Computed values

## rhombohedral GeTe, substitutional Au impurity at the Ge site (Au(Ge)), 1 in 16
r2SCAN results
lattice parameter along the a axis: 4.173 Å
length of lattice vector c: 11.10 Å
doped-site bond distance d_avg, averaged over the 6 nearest neighbours: 3.191 Å
atomic volume change ΔΩ/Ω_0: -0.630 %

## lanthanum copper oxide La2Cu2O5 in Pbam, B at the Cu position, 1 of 8 replaced
PBEsol results
DOS within ~0.4 eV of E_F: 0.177 states/eV per atom

## monoclinic Sn4Pd2La3(010) slab in C2/m, 4.7 Å film
SOGGA results
remark: doubtful: it includes the strain energy of another functional's geometry
surface energy σ: 1.04 J m-2

## monoclinic Al2MgGeO6 in C2/c, substitutional Au impurity at the Mg site (Au(Mg)), 1 in 4
DD-r²SCANH results
calculated E_gap (HOMO-LUMO): 4.099 eV
total spin magnetic moment of the cell: 1 μB
largest atomic spin magnetic moment: 0.578 μB

## Ti3Ta2Nb2N7 in Cm, neutral N vacancy (next to 3 Nb, 2 Ta and 1 Ti), 42-atom cell
r2SCAN results
mean radial displacement of the defect's first coordination shell (positive outward): 0.029 Å
largest host-atom relaxation distance: 0.084 Å

## orthorhombic VNb2ZrN4 in Pmm2, substitutional Ti impurity at the Nb site (Ti(Nb)) (site 1 of 2), 1 in 8
PBEsol results
DOS within ~0.4 eV of E_F: 0.423 states/eV per atom

## hexagonal GeO2
HSE06 results
formation energy per atom: -1.74 eV/atom
measured: formation enthalpy -552.3 kJ/mol (hexagonal, 298 K)

## tetragonal Li2RbF3(100) slab in I4/mmm, 5.8 Å film
WC results
electron affinity (EA): 0.34 eV

## rhombohedral Pt3RhCa2 in R-3m
LDA results
DOS within ~0.4 eV of E_F: 0.537 states/eV per atom

## orthorhombic ordered Cd0.75Hg0.25S in Amm2
WC results
electron band mass: 0.08 mₑ

## orthorhombic InAu3Pd in Cmcm
MACE-MPA-0 (machine-learned potential) results
atomic volume: 18.1 Å^3/atom

## Sr3VN3 in Cmcm, neutral N interstitial, 28-atom cell
HISS results
calculated largest gap near E_F: 1.761 eV
calculated E_gap (HOMO-LUMO): 1.761 eV
total spin magnetic moment of the cell: 1 μB

## rhombohedral InSc3O6 in R-3, substitutional Y impurity at the Sc site (Y(Sc)) (site 1 of 2), 1 in 12
r2SCAN results
substitution energy: 0.27 eV

## YAgCuIn in F-43m, (110) surface, 7.1 Å film
PBEsol results
electron work function: 3.84 eV

## trigonal NaKTeBr6 in P312, neutral K interstitial (K(i)), 27-atom cell, from the pure elements
PBEsol results
remark: doubtful
defect formation energy: -1.86 eV

## trigonal ordered In1.5Ga1.5N2As in P3m1, neutral antisite As on the Ga sublattice (As(Ga)) (site 2 of 3), 36-atom cell
r2SCAN results
mean radial displacement of the defect's first coordination shell (positive outward): 0.257 Å
largest host-atom relaxation distance: 0.265 Å

## Bi2AuPtBa, slab model of the (100) surface, about 10 Å thick (on the ordered crystal's own axes)
r2SCAN results
calculated energy band gap: 0.00 eV

## ZrRhAs in Pnma
PET-OMAD-S (machine-learned potential) results
formation energy per atom: -1.13 eV/atom

## Y2Sb in I4/mmm, (100) surface, 4.4 Å film
r²SCAN+D3(BJ)-ATM+SOC results
remark: doubtful: it includes the strain energy of another functional's geometry
surface energy σ: 1.10 J m-2

## W5As4 in I4/m
PBEsol results
softest optical mode frequency at q = 0 (negative if unstable): 96.98 cm⁻¹

## tetragonal ordered Sr0.5Ca0.5TiO3(100) slab in I-42m, 10.8 Å film
HSE06 results
calculated lowest direct bandgap: 4.030 eV

## tetragonal Ni8W in I4/mmm
WC results
remark: doubtful: it includes the strain energy of another functional's geometry
formation energy per atom: -0.09 eV/atom

## beta-BeO, substitutional Ru impurity at the Be site (Ru(Be)), 1 in 16
PBEsol results
remark: doubtful: the cell isn't fully relaxed
total spin magnetic moment of the cell: 2 μB
largest atomic spin magnetic moment: 1.425 μB

## trigonal Hf6CN in P-31c, substitutional Cl impurity at the C site (Cl(C)), 25% Cl
r2SCAN results
lattice parameter along the a axis: 5.628 Å
length of lattice vector c: 10.53 Å
doped-site bond distance d_avg, averaged over the 6 nearest neighbours: 2.449 Å
atomic volume change ΔΩ/Ω_0: 1.651 %

## monoclinic Cd2MgSTe2(010) slab in Cm, 8.8 Å film
r²SCAN+D3(BJ)-ATM results
surface energy σ: 0.41 J m-2

## MnNi6Zn in P4/mmm
r²SCAN+rVV10 results
DOS within ~0.4 eV of E_F: 0.695 states/eV per atom
spin polarization around the Fermi energy: -41.42 %
largest atomic spin magnetic moment: 3.535 μB

## orthorhombic PtSnS2Te2(110) slab in Imm2, 10.8 Å film
PBEsol results
IP: 4.99 eV

## tetragonal RuNb7(100) slab in I4/mmm, 6.9 Å film
HSE06 results
calculated energy band gap: 0.00 eV

## triclinic Al2GaIn4As7 in P1
LDA results
calculated E_gap (HOMO-LUMO): 0.140 eV

## tetragonal SnGa5Ti4 in P4/m
MACE-MPA-0 (machine-learned potential) results
remark: without LO-TO splitting
ω_max(Γ): 233 cm⁻¹

## In3Ga2As5 in C2
r2SCAN results
formation energy per atom: -0.41 eV/atom

## orthorhombic GaAuSe2(010) slab in Pna21, 4.3 Å film
LDA results
remark: doubtful: it includes the strain energy of another functional's geometry
surface energy σ: 0.10 J m-2